Computed values

compound	space group	method	remark	energy of mixing ΔE_mix (reference states: PbB2O3F2 and PbB2S3F2, both in space group P31m) [meV per atom]
PbB2SO2F2	Cm, No. 8	r2SCAN+rVV10	doubtful: the cell and its end members may not have kept one structure	42.79